Calculated properties

crystal & case & method & remark & transition-state level on the energy profile, with the gas-phase reactant as zero [eV] \\
\hline
the reaction Ru(dmbd)(CO)3* → Ru(CH3C(CH2)C(CH2)CH2)(CO)3* + H* on Ru(10-15) precovered with 5.9 CO per nm² & 1.69 nm² cell, dmbd: 2,3-dimethylbutadiene & rev-vdW-DF2 & this method missed its lab check on clean surfaces' barriers; any barrier to entering the layer is left out & -4.03 \\
*BH3 → *BH2 + *H on N(CH3)2*-precovered Mo(110), 4.5 N(CH3)2* nm⁻² & A = 1.12 nm² & RPBE//rev-vdW-DF2 & the layer rearranges into a higher form than its reference, and a lower one may exist; any barrier to entering the layer is left out & -1.31 \\